{"compound": "BaMg₂MnH₈", "space_group": "P3̄m1", "method": "r²SCAN", "electron density of states mass [m_e]": 5.1, "effective density of conduction states at 300 K [per cm³]": 2.9e+20, "distance to the next conduction band of its spin [eV]": 0.49, "hole mass [m_e]": 8.4, "hole density of states mass [m_e]": 11, "effective density of valence states at 300 K [per cm³]": 8.8e+20}
{"compound": "BaSrTi₂O₆ (BST 50/50)", "space_group": "P4/mmm", "method": "r²SCAN", "electron density of states mass [m_e]": 2.5, "effective density of conduction states at 300 K [per cm³]": 9.8e+19, "distance to the next conduction band [eV]": 0.00, "hole mass [m_e]": 1.9, "hole density of states mass [m_e]": 5.8, "effective density of valence states at 300 K [per cm³]": 3.5e+20}
{"compound": "PdCrO₄", "space_group": "Cmmm", "method": "r²SCAN", "electron density of states mass [m_e]": 3.6, "effective density of conduction states at 300 K [per cm³]": 1.7e+20, "distance to the next conduction band of its spin [eV]": 0.22, "hole mass [m_e]": 1.2, "hole density of states mass [m_e]": 2.0, "effective density of valence states at 300 K [per cm³]": 7e+19}
{"compound": "Li2BeGeS4", "space_group": "I-4", "method": "r²SCAN", "electron density of states mass [m_e]": 0.96, "effective density of conduction states at 300 K [per cm³]": 2.4e+19, "distance to the next conduction band [eV]": 0.96, "hole mass [m_e]": 0.87, "hole density of states mass [m_e]": 0.82, "effective density of valence states at 300 K [per cm³]": 1.9e+19}
{"compound": "FeAuBr4", "space_group": "P-42c", "method": "r²SCAN+U+rVV10", "electron density of states mass [m_e]": 5.6, "effective density of conduction states at 300 K [per cm³]": 3.4e+20, "distance to the next conduction band of its spin [eV]": 0.01, "hole mass [m_e]": 2.1, "hole density of states mass [m_e]": 1.8, "effective density of valence states at 300 K [per cm³]": 6e+19}
{"compound": "K₃Er₂SbTe₆", "space_group": "C2/m", "method": "r²SCAN+rVV10", "electron density of states mass [m_e]": 3.3, "effective density of conduction states at 300 K [per cm³]": 1.5e+20, "distance to the next conduction band [eV]": 0.03, "hole mass [m_e]": 1.2, "hole density of states mass [m_e]": 4.8, "effective density of valence states at 300 K [per cm³]": 2.7e+20}
{"compound": "CsKRhF₆", "space_group": "P312", "method": "r²SCAN", "electron density of states mass [m_e]": 8.5, "effective density of conduction states at 300 K [per cm³]": 6.2e+20, "distance to the next conduction band of its spin [eV]": 2.52, "distance to the conduction bottom of the other spin [eV]": 2.33, "hole density of states mass [m_e]": 23, "effective density of valence states at 300 K [per cm³]": 2.8e+21}
{"compound": "NaSi₂O₄(OH)·H₂O", "space_group": "Fdd2", "method": "r²SCAN", "electron density of states mass [m_e]": 0.50, "effective density of conduction states at 300 K [per cm³]": 9e+18, "distance to the next conduction band [eV]": 1.72, "hole mass [m_e]": 24, "hole density of states mass [m_e]": 19, "effective density of valence states at 300 K [per cm³]": 2.1e+21}